Crystal	Symmetry	Theory	Real part of the dielectric constant at a wavelength of 633 nm	ε″(633 nm)
Cu2PtGa	Pmmn, no. 59	r2SCAN	-9.4	13
SrPtBi	I4_1md, no. 109	r²SCAN+rVV10	-3.0	13
MgAg2Au	P4/mmm, no. 123	r2SCAN	-21	9.1
TmAsSe	Pnma, no. 62	r2SCAN	0.85	14
RuZn3	I4/mmm, no. 139	r2SCAN	2.1	17
ordered SrMg0.5Zn3.5	P-4m2, no. 115	r2SCAN	-15	11
ordered W0.1875Mo0.8125	Amm2, no. 38	r2SCAN	3.7	32
BaSn4Bi	Immm, no. 71	r2SCAN	-14	19